Computed values

Within r2SCAN ΔSCF, N on O's site next to N on O's site in β-Ga2O3 (C2/m) (charge +2, on the O site with 3 Ga at 1.84 to 1.94 Å, atom: Ga with 3 O at 1.81 to 1.84 Å and 1 N at 1.99 Å, 2.0 Å from the defect) (remark: such values missed their lab check, which had only other elements) is found to have a Ga 2p core-level shift relative to the same site in the perfect crystal of 0.75 eV, a Ga 2p core-level shift with respect to the site-averaged pristine bulk value of 0.79 eV, an initial-state contribution to the Ga 2p core-level shift relative to the same site in the perfect crystal of 0.97 eV and a screening contribution to the Ga 2p binding-energy shift with respect to the corresponding site in the pristine crystal of -0.22 eV.
An In atom (bonded to 5 O and 1 H; to 5 O without the defect; 1.94 Å from the defect) at interstitial H (charge -1; as H on metal; nearest metals Zn at 1.8 Å, In at 1.9 Å, Zn at 2.5 Å, Ga at 2.8 Å and In at 3.1 Å) in low-density amorphous structure of InGaZnO4 at 5.53 grams per cubic centimetre was studied in DFT-r2SCAN (remark: not checked against measurements; a learned potential made the glass; usually not the lowest form at this charge; without the cell's charged background, about 0.2 eV higher per unit of positive charge; with the core hole its sign may differ), where its initial-state chemical shift of the In 1s binding energy from its mean in the defect-free film equals -0.02 eV and its initial-state In 1s core-level shift (CLS) from the same atom's binding energy in the pristine structure equals -0.29 eV.
CH3C(CH)NH2_ads on cobalt (0001) was studied in RPBE//rev-vdW-DF2 (remark: the same calculation in rev-vdW-DF2 missed its lab check), where its formation energy referenced to gas-phase CH4, NH3 and H2 equals 3.80 eV.
SiH3F* → SiH2F* + H* on Ni/Si-terminated NiSi(111) was studied in harmonic transition-state theory on rev-vdW-DF2 (remark: this method missed its lab check on barriers; no saddle was found on the path), where its lg(k_fwd/s⁻¹) at 200 °C equals 11.0, its lg(k_fwd/s⁻¹) at 300 °C equals 11.3, its lg(k_fwd/s⁻¹) at 400 °C equals 11.5, its log10 of the reverse rate coefficient in s⁻¹ per surface site at 300 °C, for unit coverages of the reacting species equals 2.0 and its reactive sticking coefficient at 300 °C (log10) equals -1.2.